Yb4Pb3O12 (P-1) was studied in r2SCAN, where its formation energy equals -2.3 eV/atom.
Mn2Y2C3 (C2/m) was studied in r2SCAN, where its states at the Fermi level equals 0.33 per eV per atom.
Ir6Rh5V (Immm) was studied in r2SCAN, where its absorption of a small sphere in water (400 to 700 nm) equals 6.6 μm²/μm³ and its absorption of a small sphere in water (700 to 1350 nm) equals 1.8 μm²/μm³.
IrNiWV (Pmmm) was studied in r2SCAN, where its formation energy equals -0.3 eV/atom.
CoBaN (Pnma) was studied in r2SCAN, where its distance to the next valence band of its spin equals 0.00 eV.
RbTlBiBr6 (P312) was studied in HSE06, where its calculated band gap equals 0.7 eV.
Within r²SCAN+rVV10 shifted to the HSE06 gap, VHSe2 (R3m) is found to have a refractive index at long wavelengths of 3.60, an electronic permittivity of 12.9, a refractive index at 589 nm of 4.39, a birefringence at long wavelengths of 0.535, a birefringence at 589 nm of 1.022 and an onset of direct absorption at 1 per μm of 2.37 eV.
MoScBiO6 (P-31c) was studied in r2SCAN, where its bulk over shear modulus equals 2.14, its longitudinal sound speed equals 6.02 km/s, its transverse sound speed equals 3.23 km/s, its mean sound speed equals 3.61 km/s, its Debye temperature equals 455 K and its minimum lattice thermal conductivity equals 1.2 W/(m K).